Task: estimate the r²SCAN result for Mg₂OsTcO₆ [R3, #146].
Answer: max. atomic moment 1.63 μ_B, magnetisation μ0M 0.11 T and magnitude of the spin polarisation of the Fermi-level density of states 100 %

Task: estimate the r²SCAN result for V4O9 [Pnma].
Answer: max. atomic moment 0.59 μ_B, magnetisation μ0M 0.16 T, magnitude of the spin polarisation of the Fermi-level density of states 100 % and ferromagnetic stabilization energy relative to the lowest competing magnetic order 4 meV per magnetic atom

Q: What does r²SCAN give for Fe₉Sn [P4/m, #83]?
A: The max. atomic moment is 2.92 μ_B, the magnetisation μ0M is 2.19 T, the magnitude of the spin polarisation of the Fermi-level density of states is 41 % and the ferromagnetic stabilization energy relative to the lowest competing magnetic order is 125 meV per magnetic atom.

Task: estimate the r²SCAN result for Ca₆MgZrIr [P4/nmm, #129] (remark: the magnetic order is undecided).
Answer: max. atomic moment 0.09 μ_B, magnetisation μ0M 0.02 T and magnitude of the spin polarisation of the Fermi-level density of states 21 %